| Crystal | Space group | System | Functional | Result |
|---|---|---|---|---|
| MnFe2Co3(010) surface | Cmmm | 4.0 Å film | PBEsol+SOC | surface energy γ 2.53 J m⁻² |
| 2H-AgAlO2(10-10) surface | - | 10.0 Å film | AM05 | E_vac − E_VBM 5.26 eV |